{"formula": "F-modified (100) Si (2×1 reconstruction, starting termination of 1 OH + 1 H per dimer, OH on one side of the row only, 0.8 F-for-OH substitutions per nm²)", "case": "recoil ejection of SiF from the surface, kick along the outward normal to the group SiF as a whole, which has 3 Si-Si bonds to the surface and whose Si lies 2.11 Å below the highest atom, 1.18 nm² cell at 0 K, one trajectory after a recoil of 8.701 eV", "xc": "r2SCAN molecular dynamics", "mag. moment on the SiF (atomic spheres, 101.8 fs) [μB]": 0.00, "mag. moment on the SiF (atomic spheres, 128.8 fs) [μB]": 0.24}